Calculated properties

PET-MAD-S 1.6 (machine-learned potential) gives trigonal AlO3Si in No. 162 (+1% (0001) biaxial strain) a total energy per atom referenced to zero strain of 2.832 meV atom⁻¹ and an average in-plane stress (σxx + σyy)/2 (tensile > 0) of 4.176 GPa.

MACE-MPA-0 (machine-learned potential) gives monoclinic AgNiPt2Si4 in No. 6 (-1.5% (001) biaxial strain) a total energy per atom referenced to zero strain of 4.104 meV atom⁻¹ and an average in-plane stress (σxx + σyy)/2 (tensile > 0) of -3.031 GPa.

r2SCAN+rVV10 predicts that rhombohedral Bi2PbS4 in No. 166 (-2% (0001) biaxial strain) has a total energy per atom referenced to zero strain of 6.720 meV atom⁻¹ and an average in-plane stress (σxx + σyy)/2 (tensile > 0) of -2.063 GPa.

SevenNet-0 (machine-learned potential) gives cubic BrLi6O5P in No. 216 (+1.5% (001) biaxial strain) a total energy per atom referenced to zero strain of 1.586 meV atom⁻¹ and an average in-plane stress (σxx + σyy)/2 (tensile > 0) of 1.459 GPa.

GGA-PBEsol predicts that ilmenite-type CuO3V in No. 148 (under uniaxial strain of +3% in the [0001] direction) has a total energy per atom referenced to zero strain of 3.784 meV atom⁻¹ and a uniaxial normal stress (compression negative) of 4.631 GPa.

MACE-MPA-0 (machine-learned potential) predicts that monoclinic CdMgO4Zn2 in No. 6 (+2% (010) biaxial strain) has a total energy per atom referenced to zero strain of 5.408 meV atom⁻¹ and an average in-plane stress (σxx + σyy)/2 (tensile > 0) of 3.302 GPa.

MACE-MPA-0 (machine-learned potential) predicts that Zr2MnIr2CuAl2 in Fmm2 (+2.25% biaxial strain in the (100) plane, other dimensions held) has a total energy per atom referenced to zero strain of 15.00 meV atom⁻¹ and an average in-plane stress (σxx + σyy)/2 (tensile > 0) of 6.447 GPa.

PET-OMat-S (machine-learned potential) predicts that BaF2 in P4/nmm (-1.5% uniaxial strain along [110], other dimensions held) has a total energy per atom referenced to zero strain of 0.765 meV atom⁻¹ and a uniaxial normal stress (compression negative) of -0.894 GPa.

SevenNet-l3i5 (machine-learned potential) gives chalcopyrite CdP2Sn in No. 122 (-1.5% (001) biaxial strain) a total energy per atom referenced to zero strain of 2.726 meV atom⁻¹ and an average in-plane stress (σxx + σyy)/2 (tensile > 0) of -1.117 GPa.

EAM (force field) predicts that MoSi2-type PdTi2 in No. 139 ([100]–[001] shear strain: +1.5%) has a total energy per atom referenced to zero strain of 0.958 meV atom⁻¹ and a τ of 1.190 GPa.

PET-OMat-S (machine-learned potential) gives orthorhombic Cs2Cu2Te4Zr in No. 21 (-2.25% (001) biaxial strain, out-of-plane dimension fixed) a total energy per atom referenced to zero strain of 5.686 meV atom⁻¹ and an average in-plane stress (σxx + σyy)/2 (tensile > 0) of -1.249 GPa.

PET-OMat-S (machine-learned potential) gives orthorhombic Cu2GeS4Zn in No. 40 (-1.5% (100) biaxial strain) a total energy per atom referenced to zero strain of 2.009 meV atom⁻¹ and an average in-plane stress (σxx + σyy)/2 (tensile > 0) of -1.111 GPa.